Relaxed structures from a DFT study of Mn at the Σ7 (321)[-111] symmetric tilt grain boundary in bcc Mo

They can include metastable forms and reference structures, such as a clean host or a free molecule. Learned potentials proposed many of the starting structures, and made any amorphous part.

A periodic cell (MnMo149, net moment 3.1 μB), relaxed in r2SCAN with the first 20 atoms held:
150
Lattice="7.2764 6.8065 0 -6.3669 6.8065 0 0 0 25.7458" pbc="T T T"
Mo -0.894 1.156 0.536
Mo -4.533 7.961 0.536
Mo -1.804 7.962 0.536
Mo 0.925 7.962 0.536
Mo 3.654 7.962 0.536
Mo -1.869 3.673 0.943
Mo 0.859 3.672 0.943
Mo 3.588 3.673 0.943
Mo -0.05 10.479 0.943
Mo 2.678 10.479 0.943
Mo 0.036 1.312 23.963
Mo -3.602 8.119 23.963
Mo -0.873 8.119 23.963
Mo 1.855 8.119 23.963
Mo 4.584 8.119 23.963
Mo -2.767 5.698 24.999
Mo -0.039 5.698 24.999
Mo 2.69 5.698 24.999
Mo 5.419 5.698 24.999
Mo 1.78 12.504 24.999
Mo -5.469 5.997 2.045
Mo -2.739 5.996 2.042
Mo -0.012 5.996 2.045
Mo 2.717 5.996 2.044
Mo 5.445 5.997 2.045
Mo -0.015 1.683 2.898
Mo -3.652 8.489 2.9
Mo -0.925 8.489 2.9
Mo 1.805 8.489 2.899
Mo 4.533 8.489 2.898
Mo -3.641 4.069 3.638
Mo -0.912 4.068 3.64
Mo 1.816 4.068 3.639
Mo -1.822 10.874 3.639
Mo 0.905 10.874 3.638
Mo -4.568 6.502 4.538
Mo -1.84 6.502 4.543
Mo 0.889 6.502 4.54
Mo 3.616 6.502 4.542
Mo 6.346 6.503 4.539
Mo -1.837 2.137 5.375
Mo 0.893 2.134 5.379
Mo -2.747 8.942 5.38
Mo -0.018 8.943 5.377
Mo 2.711 8.943 5.375
Mo -2.736 4.556 6.197
Mo -0.006 4.555 6.197
Mo 2.721 4.554 6.194
Mo -0.918 11.36 6.196
Mo 1.811 11.362 6.195
Mo -0.009 0.19 7.053
Mo -3.645 6.993 7.054
Mo -0.915 6.993 7.055
Mo 1.805 6.996 7.06
Mo 4.538 6.995 7.051
Mo -0.919 2.617 7.921
Mo 1.809 2.619 7.923
Mo -1.832 9.421 7.923
Mo 0.901 9.419 7.918
Mo 3.628 9.422 7.918
Mo -4.553 5.023 8.705
Mo -1.82 5.026 8.705
Mo 0.914 5.022 8.712
Mo 3.634 5.027 8.707
Mo -0.005 11.836 8.702
Mo -5.453 7.495 9.568
Mo -2.733 7.492 9.558
Mo -0.013 7.496 9.591
Mo 2.734 7.489 9.564
Mo 5.459 7.495 9.568
Mo -2.724 3.066 10.522
Mo 0.011 3.068 10.52
Mo -0.88 9.891 10.495
Mo 1.832 9.885 10.523
Mo 2.758 3.037 10.567
Mo -3.666 5.493 11.101
Mo -0.945 5.466 11.096
Mo 1.788 5.47 11.103
Mo 4.514 5.471 11.106
Mo 0.878 12.285 11.097
Mo -0.86 1.116 12.12
Mo -4.534 7.907 12.133
Mo 1.008 7.935 12.116
Mo 3.677 7.922 12.123
Mn -1.732 7.95 12.1
Mo -2.76 5.684 13.419
Mo -0.036 5.729 13.402
Mo 2.704 5.689 13.421
Mo 5.444 5.692 13.417
Mo 1.795 12.485 13.417
Mo -1.772 3.175 13.794
Mo 0.944 3.182 13.791
Mo -2.722 10.004 13.812
Mo 0.039 9.961 13.765
Mo 2.766 9.974 13.815
Mo -4.551 7.646 14.919
Mo 0.913 7.649 14.914
Mo 6.369 7.648 14.913
Mo -1.831 7.665 14.872
Mo 3.647 7.65 14.92
Mo -3.625 5.142 15.762
Mo -0.9 5.146 15.761
Mo 1.821 5.146 15.766
Mo 4.556 5.14 15.767
Mo 0.917 11.942 15.77
Mo -0.004 2.759 16.504
Mo 2.721 2.761 16.497
Mo -0.916 9.559 16.501
Mo 1.814 9.564 16.503
Mo 4.547 9.565 16.51
Mo -5.441 7.123 17.408
Mo -2.714 7.125 17.397
Mo 0.01 7.126 17.396
Mo 2.745 7.122 17.408
Mo 5.476 7.122 17.409
Mo -1.804 4.68 18.241
Mo 0.922 4.679 18.244
Mo 3.652 4.68 18.242
Mo 0.013 11.483 18.244
Mo 2.743 11.487 18.246
Mo -0.904 2.257 19.062
Mo 1.824 2.256 19.06
Mo -1.815 9.063 19.057
Mo 0.914 9.063 19.06
Mo 3.644 9.064 19.061
Mo -3.627 6.619 19.92
Mo -0.902 6.62 19.918
Mo 1.827 6.62 19.918
Mo 4.558 6.618 19.921
Mo 0.919 13.425 19.922
Mo -2.716 4.187 20.789
Mo 0.012 4.187 20.788
Mo 2.741 4.186 20.788
Mo -0.898 10.992 20.789
Mo 1.831 10.992 20.787
Mo 0.914 1.775 21.571
Mo -2.726 8.581 21.572
Mo 0.003 8.582 21.57
Mo 2.731 8.581 21.571
Mo 5.461 8.582 21.572
Mo -4.548 6.108 22.434
Mo -1.819 6.109 22.432
Mo 0.908 6.108 22.433
Mo 3.637 6.109 22.433
Mo 6.367 6.108 22.434
Mo -0.919 3.729 23.403
Mo 1.81 3.73 23.404
Mo -1.828 10.536 23.403
Mo 0.901 10.536 23.405
Mo 3.629 10.536 23.402

A periodic cell (MnMo149, net moment 3.2 μB), relaxed in r2SCAN with the first 20 atoms held:
150
Lattice="7.2764 6.8065 0 -6.3669 6.8065 0 0 0 25.7458" pbc="T T T"
Mo -0.894 1.156 0.536
Mo -4.533 7.961 0.536
Mo -1.804 7.962 0.536
Mo 0.925 7.962 0.536
Mo 3.654 7.962 0.536
Mo -1.869 3.673 0.943
Mo 0.859 3.672 0.943
Mo 3.588 3.673 0.943
Mo -0.05 10.479 0.943
Mo 2.678 10.479 0.943
Mo 0.036 1.312 23.963
Mo -3.602 8.119 23.963
Mo -0.873 8.119 23.963
Mo 1.855 8.119 23.963
Mo 4.584 8.119 23.963
Mo -2.767 5.698 24.999
Mo -0.039 5.698 24.999
Mo 2.69 5.698 24.999
Mo 5.419 5.698 24.999
Mo 1.78 12.504 24.999
Mo -5.474 5.997 2.043
Mo -2.745 5.997 2.043
Mo -0.017 5.997 2.043
Mo 2.713 5.997 2.043
Mo 5.441 5.997 2.044
Mo -0.02 1.684 2.897
Mo -3.658 8.49 2.897
Mo -0.93 8.491 2.897
Mo 1.8 8.49 2.897
Mo 4.528 8.49 2.898
Mo -3.649 4.07 3.635
Mo -0.92 4.07 3.636
Mo 1.809 4.069 3.636
Mo -1.83 10.876 3.636
Mo 0.899 10.877 3.636
Mo -4.578 6.504 4.538
Mo -1.85 6.503 4.538
Mo 0.88 6.504 4.538
Mo 3.608 6.504 4.538
Mo 6.337 6.503 4.538
Mo -1.848 2.138 5.373
Mo 0.882 2.138 5.372
Mo -2.758 8.944 5.373
Mo -0.028 8.944 5.372
Mo 2.7 8.945 5.373
Mo -2.747 4.555 6.193
Mo -0.019 4.555 6.193
Mo 2.709 4.555 6.191
Mo -0.928 11.363 6.191
Mo 1.801 11.361 6.192
Mo -0.932 6.996 7.048
Mo 1.796 6.997 7.049
Mo 4.525 6.997 7.049
Mo -0.022 0.193 7.051
Mo -3.66 6.998 7.051
Mo -0.933 2.615 7.916
Mo 1.797 2.617 7.92
Mo -1.842 9.424 7.915
Mo 0.884 9.424 7.915
Mo 3.614 9.423 7.917
Mo -4.565 5.026 8.701
Mo -1.837 5.026 8.702
Mo 0.892 5.028 8.705
Mo 3.62 5.029 8.699
Mo -0.017 11.836 8.702
Mo -5.469 7.492 9.565
Mo -2.736 7.49 9.562
Mo -0.011 7.49 9.56
Mo 2.714 7.495 9.563
Mo 5.443 7.492 9.564
Mo -2.736 3.066 10.527
Mo -0.011 3.062 10.52
Mo 2.727 3.063 10.52
Mo -0.917 9.875 10.516
Mo 1.812 9.87 10.52
Mo -3.689 5.471 11.098
Mo -0.958 5.478 11.102
Mo 1.772 5.467 11.105
Mo 4.493 5.476 11.093
Mo 0.864 12.284 11.1
Mo -0.891 1.098 12.119
Mo -4.522 7.919 12.11
Mo -1.802 7.895 12.101
Mo 0.92 7.925 12.116
Mo 3.655 7.909 12.12
Mo 5.416 5.635 13.416
Mo -2.76 5.683 13.415
Mo -0.03 5.697 13.42
Mo 2.687 5.739 13.422
Mo 1.789 12.503 13.417
Mn -2.725 9.983 13.701
Mo -1.769 3.151 13.805
Mo 0.859 3.193 13.785
Mo 0.1 9.945 13.821
Mo 2.752 9.973 13.796
Mo -1.804 7.635 14.922
Mo 0.924 7.641 14.931
Mo 3.652 7.642 14.92
Mo 6.372 7.628 14.908
Mo -4.52 7.683 14.889
Mo -3.627 5.137 15.764
Mo -0.902 5.139 15.771
Mo 1.837 5.132 15.773
Mo 4.554 5.127 15.77
Mo 0.928 11.945 15.768
Mo 0.004 2.748 16.506
Mo 2.736 2.749 16.519
Mo -0.907 9.559 16.513
Mo 1.829 9.556 16.518
Mo 4.555 9.557 16.507
Mo -5.434 7.12 17.4
Mo -2.704 7.12 17.406
Mo 0.026 7.116 17.416
Mo 2.754 7.118 17.414
Mo 5.484 7.115 17.408
Mo -1.8 4.675 18.244
Mo 0.929 4.677 18.243
Mo 0.023 11.481 18.245
Mo 2.751 11.483 18.245
Mo 3.661 4.676 18.253
Mo -0.897 2.255 19.062
Mo 1.832 2.254 19.061
Mo -1.805 9.061 19.066
Mo 0.921 9.06 19.064
Mo 3.653 9.059 19.065
Mo -3.623 6.618 19.917
Mo -0.895 6.615 19.924
Mo 1.834 6.615 19.925
Mo 4.565 6.615 19.922
Mo 0.926 13.424 19.92
Mo -2.713 4.185 20.79
Mo 0.016 4.182 20.79
Mo 2.745 4.184 20.79
Mo -0.891 10.991 20.792
Mo 1.837 10.991 20.79
Mo 0.916 1.772 21.574
Mo -2.723 8.58 21.572
Mo 0.008 8.579 21.574
Mo 2.737 8.579 21.574
Mo 5.465 8.579 21.573
Mo -4.545 6.108 22.435
Mo -1.817 6.107 22.433
Mo 0.912 6.107 22.436
Mo 3.641 6.107 22.435
Mo 6.37 6.107 22.436
Mo -0.917 3.729 23.404
Mo 1.812 3.728 23.405
Mo -1.826 10.535 23.405
Mo 0.903 10.535 23.406
Mo 3.632 10.535 23.406

A slab (MnMo149, net moment 3.6 μB), relaxed in r2SCAN with the first 20 atoms held:
150
Lattice="7.2764 6.8065 0 -6.3669 6.8065 0 0 0 37.22" pbc="T T F"
Mo 0.014 1.483 17.141
Mo -3.624 8.29 17.141
Mo -0.895 8.29 17.141
Mo 1.833 8.29 17.141
Mo 4.562 8.29 17.141
Mo -2.746 5.765 18.059
Mo -0.018 5.765 18.059
Mo 2.711 5.765 18.059
Mo 5.44 5.765 18.059
Mo 1.801 12.571 18.059
Mo -0.871 1.008 19.441
Mo -4.51 7.814 19.441
Mo -1.781 7.814 19.441
Mo 0.948 7.814 19.441
Mo 3.676 7.814 19.441
Mo -1.858 3.556 19.504
Mo 0.871 3.555 19.504
Mo 3.599 3.556 19.504
Mo -0.039 10.362 19.504
Mo 2.69 10.362 19.504
Mn 2.682 5.805 6.36
Mo -2.747 5.768 6.513
Mo -0.112 5.783 6.517
Mo 5.543 5.772 6.505
Mo 1.817 12.569 6.508
Mo -0.034 10.185 7.241
Mo 2.686 10.184 7.247
Mo -1.849 3.367 7.25
Mo 0.912 3.416 7.256
Mo -2.727 10.148 7.253
Mo -0.887 0.953 7.954
Mo 0.936 7.716 7.96
Mo -4.542 7.753 7.956
Mo -1.824 7.778 7.965
Mo 3.673 7.781 7.982
Mo -3.6 5.326 8.834
Mo -0.889 5.324 8.826
Mo 4.553 5.335 8.783
Mo 0.948 12.133 8.836
Mo 1.832 5.322 8.859
Mo -2.692 2.887 9.655
Mo 0.035 2.887 9.652
Mo 2.775 2.899 9.652
Mo -0.863 9.707 9.657
Mo 1.856 9.702 9.658
Mo -5.422 7.271 10.506
Mo -2.699 7.279 10.504
Mo 0.025 7.281 10.5
Mo 2.759 7.267 10.501
Mo 5.49 7.267 10.504
Mo 0.927 4.83 11.349
Mo -1.805 4.831 11.377
Mo 3.657 4.83 11.366
Mo 0.007 11.638 11.364
Mo 2.741 11.634 11.374
Mo -0.898 2.406 12.194
Mo 1.829 2.407 12.199
Mo -1.81 9.208 12.204
Mo 0.92 9.207 12.202
Mo 3.647 9.202 12.197
Mo -3.631 6.779 13.044
Mo -0.899 6.772 13.034
Mo 1.826 6.776 13.032
Mo 4.556 6.778 13.038
Mo 0.918 13.585 13.04
Mo -2.715 4.347 13.894
Mo 0.014 4.345 13.904
Mo 2.739 4.347 13.888
Mo -0.895 11.154 13.893
Mo 1.833 11.152 13.892
Mo 0.918 1.926 14.705
Mo -2.718 8.732 14.704
Mo 0.011 8.731 14.705
Mo 2.739 8.733 14.705
Mo 5.465 8.731 14.707
Mo -4.547 6.284 15.544
Mo -1.82 6.284 15.546
Mo 0.911 6.284 15.543
Mo 3.637 6.284 15.542
Mo 6.368 6.284 15.542
Mo -0.894 3.863 16.47
Mo 1.837 3.862 16.479
Mo -1.805 10.671 16.472
Mo 0.924 10.67 16.473
Mo 3.652 10.67 16.474
Mo -2.747 5.81 20.867
Mo -0.019 5.809 20.866
Mo 2.71 5.81 20.866
Mo 5.439 5.81 20.866
Mo 1.801 12.616 20.866
Mo 0.007 1.53 21.752
Mo -3.631 8.337 21.752
Mo -0.903 8.337 21.752
Mo 1.826 8.337 21.752
Mo 4.555 8.337 21.752
Mo -3.626 3.906 22.44
Mo -0.897 3.906 22.44
Mo 1.831 3.906 22.439
Mo -1.807 10.712 22.44
Mo 0.922 10.712 22.44
Mo -4.559 6.331 23.366
Mo -1.831 6.331 23.366
Mo 0.898 6.331 23.366
Mo 3.627 6.331 23.366
Mo 6.356 6.331 23.367
Mo -1.828 1.97 24.19
Mo 0.901 1.97 24.19
Mo -2.737 8.777 24.19
Mo -0.008 8.777 24.19
Mo 2.72 8.777 24.191
Mo -2.731 4.385 25.006
Mo -0.002 4.385 25.006
Mo 2.727 4.385 25.006
Mo -0.911 11.191 25.006
Mo 1.817 11.192 25.006
Mo -0.004 0.011 25.86
Mo -3.642 6.817 25.859
Mo -0.913 6.817 25.86
Mo 1.815 6.817 25.86
Mo 4.544 6.817 25.86
Mo -0.892 2.453 26.722
Mo 1.837 2.453 26.722
Mo -1.802 9.259 26.722
Mo 0.927 9.26 26.722
Mo 3.656 9.26 26.722
Mo -4.521 4.878 27.568
Mo -1.792 4.878 27.568
Mo 0.936 4.878 27.568
Mo 3.665 4.878 27.568
Mo 0.027 11.685 27.568
Mo -5.436 7.314 28.403
Mo -2.708 7.314 28.403
Mo 0.021 7.314 28.403
Mo 2.749 7.314 28.403
Mo 5.478 7.314 28.403
Mo -2.731 2.933 29.271
Mo -0.002 2.933 29.271
Mo 2.726 2.933 29.271
Mo -0.912 9.74 29.271
Mo 1.817 9.74 29.271
Mo -3.691 5.358 29.975
Mo -0.963 5.358 29.975
Mo 1.766 5.358 29.975
Mo 4.495 5.358 29.975
Mo 0.857 12.165 29.975
Mo -4.572 7.756 30.719
Mo -1.843 7.756 30.719
Mo 0.885 7.756 30.719
Mo 3.614 7.756 30.719
Mo 6.343 7.756 30.719

A slab (MnMo149, net moment 3.1 μB), relaxed in r2SCAN with the first 20 atoms held:
150
Lattice="7.2764 6.8065 0 -6.3669 6.8065 0 0 0 37.22" pbc="T T F"
Mo 0.014 1.483 17.141
Mo -3.624 8.29 17.141
Mo -0.895 8.29 17.141
Mo 1.833 8.29 17.141
Mo 4.562 8.29 17.141
Mo -2.746 5.765 18.059
Mo -0.018 5.765 18.059
Mo 2.711 5.765 18.059
Mo 5.44 5.765 18.059
Mo 1.801 12.571 18.059
Mo -0.871 1.008 19.441
Mo -4.51 7.814 19.441
Mo -1.781 7.814 19.441
Mo 0.948 7.814 19.441
Mo 3.676 7.814 19.441
Mo -1.858 3.556 19.504
Mo 0.871 3.555 19.504
Mo 3.599 3.556 19.504
Mo -0.039 10.362 19.504
Mo 2.69 10.362 19.504
Mo -2.734 5.774 6.503
Mo -0.006 5.774 6.503
Mo 2.723 5.775 6.503
Mo 5.452 5.775 6.503
Mo 1.814 12.581 6.503
Mo -1.852 3.375 7.245
Mo 0.876 3.375 7.245
Mo 3.605 3.375 7.245
Mo -0.033 10.182 7.245
Mo 2.695 10.182 7.245
Mo -4.537 7.757 7.954
Mo -1.808 7.757 7.955
Mo 0.921 7.758 7.955
Mo 3.649 7.758 7.955
Mo 6.378 7.758 7.955
Mo -3.6 5.329 8.82
Mo -0.872 5.329 8.82
Mo 1.857 5.329 8.82
Mo 4.586 5.329 8.82
Mo 0.948 12.135 8.82
Mo -2.687 2.898 9.653
Mo 0.042 2.898 9.653
Mo 2.77 2.898 9.653
Mo -0.868 9.704 9.653
Mo 1.861 9.704 9.653
Mo -5.423 7.271 10.501
Mo -2.695 7.271 10.501
Mo 0.034 7.271 10.501
Mo 2.763 7.271 10.501
Mo 5.491 7.271 10.501
Mo -1.807 4.832 11.369
Mo 0.922 4.832 11.369
Mo 3.651 4.832 11.369
Mo 0.013 11.638 11.369
Mo 2.741 11.638 11.369
Mo -0.898 2.402 12.2
Mo 1.831 2.402 12.2
Mo -1.808 9.209 12.2
Mo 0.921 9.209 12.2
Mo 3.65 9.209 12.2
Mo -3.63 6.78 13.039
Mo -0.901 6.78 13.039
Mo 1.827 6.78 13.039
Mo 4.556 6.78 13.039
Mo 0.918 13.586 13.039
Mo -2.714 4.348 13.892
Mo 0.015 4.348 13.892
Mo 2.744 4.347 13.891
Mo -0.894 11.154 13.891
Mo 1.834 11.154 13.892
Mo 0.92 1.928 14.705
Mo -2.718 8.734 14.705
Mo 0.011 8.734 14.705
Mo 2.739 8.734 14.705
Mo 5.468 8.734 14.705
Mo -4.545 6.285 15.543
Mo -1.817 6.285 15.542
Mo 0.912 6.285 15.542
Mo 3.641 6.285 15.542
Mo 6.369 6.285 15.542
Mo -0.895 3.864 16.473
Mo 1.834 3.864 16.474
Mo -1.804 10.67 16.473
Mo 0.924 10.671 16.473
Mo 3.653 10.671 16.473
Mo -2.749 5.809 20.866
Mo -0.024 5.81 20.866
Mo 2.708 5.809 20.864
Mo 5.435 5.809 20.866
Mo 1.799 12.617 20.866
Mo 0.007 1.528 21.752
Mo -3.634 8.335 21.754
Mo -0.904 8.337 21.752
Mo 1.825 8.336 21.752
Mo 4.555 8.336 21.752
Mo -3.627 3.906 22.44
Mo -0.899 3.905 22.438
Mo 1.828 3.905 22.43
Mo -1.812 10.713 22.443
Mo 0.922 10.713 22.44
Mo -4.558 6.33 23.366
Mo -1.832 6.332 23.365
Mo 0.9 6.329 23.369
Mo 3.625 6.331 23.369
Mo 6.356 6.33 23.367
Mo -1.829 1.968 24.193
Mo 0.898 1.974 24.194
Mo -2.738 8.782 24.192
Mo -0.008 8.78 24.187
Mo 2.722 8.776 24.189
Mo -2.726 4.383 25.005
Mo 0.001 4.389 25.005
Mo 2.729 4.388 25.015
Mo -0.908 11.192 25.002
Mo 1.813 11.193 25.012
Mo -0.005 0.01 25.858
Mo -3.644 6.818 25.858
Mo -0.914 6.822 25.858
Mo 1.812 6.826 25.859
Mo 4.54 6.816 25.857
Mo -0.895 2.451 26.724
Mo 1.828 2.452 26.722
Mo -1.8 9.263 26.718
Mo 0.933 9.257 26.714
Mo 3.657 9.263 26.721
Mo 3.66 4.871 27.536
Mo -4.517 4.883 27.556
Mo -1.794 4.883 27.567
Mo 0.932 4.882 27.57
Mo 0.003 11.693 27.589
Mo -5.432 7.321 28.402
Mo -2.706 7.318 28.399
Mo 0.025 7.322 28.391
Mo 2.773 7.29 28.42
Mo 5.481 7.317 28.396
Mo -0.898 9.718 29.247
Mo -2.74 2.946 29.278
Mo -0.006 2.936 29.273
Mo 2.733 2.966 29.251
Mo 1.818 9.75 29.26
Mo -3.697 5.369 29.984
Mo -0.953 5.362 29.974
Mo 1.718 5.373 29.974
Mo 0.925 12.155 29.963
Mn 4.494 5.332 30.086
Mo 6.306 7.727 30.692
Mo -4.572 7.774 30.706
Mo -1.835 7.758 30.704
Mo 0.899 7.786 30.718
Mo 3.57 7.832 30.725

A slab (MnMo150, net moment 3.8 μB), relaxed in r2SCAN with the first 20 atoms held:
151
Lattice="7.2764 6.8065 0 -6.3669 6.8065 0 0 0 37.22" pbc="T T F"
Mo 0.014 1.483 17.141
Mo -3.624 8.29 17.141
Mo -0.895 8.29 17.141
Mo 1.833 8.29 17.141
Mo 4.562 8.29 17.141
Mo -2.746 5.765 18.059
Mo -0.018 5.765 18.059
Mo 2.711 5.765 18.059
Mo 5.44 5.765 18.059
Mo 1.801 12.571 18.059
Mo -0.871 1.008 19.441
Mo -4.51 7.814 19.441
Mo -1.781 7.814 19.441
Mo 0.948 7.814 19.441
Mo 3.676 7.814 19.441
Mo -1.858 3.556 19.504
Mo 0.871 3.555 19.504
Mo 3.599 3.556 19.504
Mo -0.039 10.362 19.504
Mo 2.69 10.362 19.504
Mo -2.734 5.776 6.503
Mo -0.006 5.776 6.503
Mo 2.723 5.776 6.503
Mo 5.451 5.776 6.503
Mo 1.813 12.582 6.503
Mo -1.853 3.377 7.245
Mo 0.876 3.377 7.245
Mo 3.605 3.377 7.245
Mo -0.034 10.183 7.245
Mo 2.695 10.183 7.245
Mo -4.537 7.759 7.954
Mo -1.808 7.759 7.954
Mo 0.92 7.759 7.954
Mo 3.649 7.759 7.954
Mo 6.378 7.759 7.954
Mo -3.601 5.33 8.82
Mo -0.872 5.33 8.82
Mo 1.857 5.33 8.82
Mo 4.585 5.33 8.82
Mo 0.947 12.136 8.82
Mo -2.687 2.899 9.653
Mo 0.041 2.899 9.653
Mo 2.77 2.899 9.653
Mo -0.868 9.705 9.653
Mo 1.861 9.705 9.653
Mo -5.424 7.272 10.5
Mo -2.695 7.272 10.5
Mo 0.034 7.272 10.5
Mo 2.762 7.272 10.5
Mo 5.491 7.272 10.5
Mo -1.807 4.833 11.369
Mo 0.922 4.833 11.369
Mo 3.65 4.833 11.369
Mo 0.012 11.639 11.369
Mo 2.741 11.639 11.369
Mo -0.898 2.403 12.2
Mo 1.83 2.403 12.2
Mo -1.808 9.21 12.2
Mo 0.921 9.21 12.2
Mo 3.649 9.21 12.2
Mo -3.63 6.781 13.039
Mo -0.901 6.781 13.039
Mo 1.827 6.781 13.039
Mo 4.556 6.781 13.039
Mo 0.918 13.587 13.039
Mo -2.714 4.348 13.891
Mo 0.015 4.348 13.891
Mo 2.743 4.348 13.891
Mo -0.895 11.155 13.891
Mo 1.834 11.155 13.891
Mo 0.92 1.928 14.705
Mo -2.718 8.735 14.705
Mo 0.011 8.735 14.705
Mo 2.739 8.735 14.705
Mo 5.468 8.735 14.705
Mo -4.546 6.285 15.542
Mo -1.817 6.286 15.542
Mo 0.912 6.285 15.543
Mo 3.64 6.285 15.543
Mo 6.369 6.285 15.542
Mo -0.895 3.864 16.474
Mo 1.834 3.864 16.473
Mo -1.804 10.671 16.473
Mo 0.924 10.671 16.473
Mo 3.653 10.671 16.473
Mo -2.745 5.81 20.865
Mo -0.016 5.811 20.866
Mo 2.714 5.812 20.868
Mo 5.443 5.81 20.864
Mo 1.802 12.617 20.865
Mo 0.009 1.53 21.751
Mo -3.628 8.338 21.752
Mo -0.898 8.337 21.751
Mo 1.83 8.338 21.752
Mo 4.559 8.337 21.75
Mo -3.622 3.907 22.436
Mo -0.892 3.906 22.439
Mo 1.835 3.905 22.439
Mo -1.802 10.713 22.438
Mo 0.926 10.713 22.437
Mo -4.553 6.331 23.365
Mo -1.824 6.332 23.366
Mo 0.904 6.333 23.364
Mo 3.631 6.33 23.362
Mo 6.361 6.332 23.366
Mo -1.822 1.973 24.191
Mo 0.909 1.973 24.19
Mo -2.729 8.778 24.188
Mo -0.003 8.777 24.191
Mo 2.727 8.776 24.191
Mo -2.725 4.388 25.007
Mo 0.006 4.386 25.007
Mo 2.736 4.387 25.007
Mo -0.903 11.192 25.006
Mo 1.825 11.193 25.006
Mo 0.006 0.014 25.858
Mo -3.633 6.823 25.857
Mo -0.908 6.819 25.858
Mo 1.821 6.819 25.862
Mo 4.554 6.816 25.865
Mo -0.889 2.45 26.712
Mo 1.851 2.453 26.716
Mo -1.798 9.264 26.728
Mo 0.928 9.263 26.724
Mo 3.659 9.262 26.723
Mo -4.516 4.884 27.564
Mo -1.789 4.888 27.557
Mo 0.945 4.879 27.558
Mo 3.672 4.878 27.567
Mo 0.036 11.691 27.569
Mo -5.426 7.314 28.397
Mo -2.691 7.312 28.404
Mo 0.028 7.318 28.412
Mo 2.764 7.324 28.392
Mo 5.477 7.303 28.392
Mo -0.021 2.921 29.218
Mo -2.744 2.936 29.256
Mo 2.751 2.932 29.318
Mo -0.9 9.749 29.275
Mo 1.813 9.741 29.27
Mo -3.67 5.344 29.97
Mo -0.939 5.351 30.005
Mo 1.797 5.39 29.982
Mo 4.52 5.371 29.985
Mo 0.861 12.177 29.984
Mo -0.88 1.003 30.745
Mo -4.559 7.736 30.747
Mo -1.843 7.747 30.737
Mo 0.883 7.752 30.724
Mo 3.641 7.762 30.707
Mn 0.943 3.383 31.625
